HSE06 ΔSCF on r²SCAN+rVV10 geometries run on α-cristobalite SiO2(101) with 4.9 single silanols per nm², C atom (in a molecule with no bond to the surface; bonded to 2 H, O and C; one of 3 alike) of intact adsorbed (3-aminopropyl)triethoxysilane, coverage 0.61 per nm² (remark: its lab check passed, but had no case like this) finished: E_B(C 1s) (adsorbate-free surface E_vac = 0, calibrated to one experimental line) = 292.29 eV